compound	system	theory	remark	shift of the top interface's electron barrier from the stoichiometric interface's [eV]
a shorted capacitor of wurtzite Al0.67Sc0.33N (0001) between Pt(111) electrodes	8 cation planes thick, ordered alloy with zigzag chains of the rarer cation, fcc Pt strained to fit the film, abrupt single-domain model, with Mg in place of all the outermost cations at its top interface, polarized away from the top interface	PBEsol on r2SCAN+rVV10 geometries	not checked against measurements	0.23
orthorhombic (Pca2_1) Hf0.5Zr0.5O2(001) ferroelectric capacitor with W(110) electrodes at zero bias	8 cation planes thick, ordered alloy, bcc W strained to fit the film, abrupt single-domain model, polarization counted from cubic fluorite, with Ti in place of all the outermost cations at its top interface, polarized toward the top interface	LDA on r2SCAN+rVV10 geometries	not checked against measurements	0.08
TiN/o-Hf0.5Zr0.5O2/TiN stack in short circuit ((001)-oriented Pca2_1 film, Ti-terminated (111) electrodes)	8 cation planes thick, ordered alloy, rock-salt TiN strained to fit the film, abrupt single-domain model, polarization counted from cubic fluorite, with 1 O added for each outermost cation at its top interface, polarized toward the top interface	TASK on r2SCAN+rVV10 geometries	not checked against measurements; a band edge is near the Fermi level in r2SCAN+rVV10, so carriers may spill into the film; the reference film became distorted at an interface	-0.28
short-circuited Pt/PbTiO3/Pt heterostructure (tetragonal P4mm film, all layers (001)-oriented)	17 cation planes thick, ending in TiO2, fcc Pt strained to fit the film, abrupt single-domain model, with Hf in place of all the outermost cations at its top interface, polarized toward the top interface	r2SCAN+rVV10	not checked against measurements	1.38
a shorted capacitor of tetragonal (P4mm) BaTiO3 (001) between RuO2-ended SrRuO3(001) electrodes	17 cation planes thick, ending in BaO, cubic perovskite SrRuO3 strained to fit the film, abrupt single-domain model, with Sr in place of all the outermost cations at its top interface, polarized toward the top interface	LDA on r2SCAN+rVV10 geometries	not checked against measurements; sensitive to spin; a band edge may be pinned at the Fermi level; sensitive to spin in the reference capacitor	0.03
orthorhombic (Pca2_1) Hf0.5Zr0.5O2(001) ferroelectric capacitor with Mo(110) electrodes at zero bias	8 cation planes thick, ordered alloy, bcc Mo strained to fit the film, abrupt single-domain model, polarization counted from cubic fluorite, with Al in place of all the outermost cations and 1/2 O removed for each outermost cation at its top interface, polarized away from the top interface	r2SCAN+rVV10	not checked against measurements	1.07
short-circuited Al(111)/wurtzite Al0.67Sc0.33N(0001)/Al(111) capacitor	8 cation planes thick, ordered alloy with zigzag chains of the rarer cation, fcc Al strained to fit the film, abrupt single-domain model, with 1 N added for each outermost cation at its top interface, polarized away from the top interface	TASK on r2SCAN+rVV10 geometries	not checked against measurements; an electrode reconstructed; an electrode reconstructed in the reference capacitor	0.73
(001)-oriented SrRuO3/P4mm-PbTiO3/SrRuO3 heterostructure with RuO2-terminated electrodes under short-circuit boundary conditions	17 cation planes thick, ending in PbO, cubic perovskite SrRuO3 strained to fit the film, abrupt single-domain model, with Ba in place of all the outermost cations at its top interface, polarized toward the top interface	TASK on r2SCAN+rVV10 geometries	not checked against measurements; carriers spilled into the film in r2SCAN+rVV10, so barriers and fields reflect a pinned band edge, not the interface; a band edge is near the Fermi level in r2SCAN+rVV10, so carriers may spill into the film in the reference capacitor	-0.36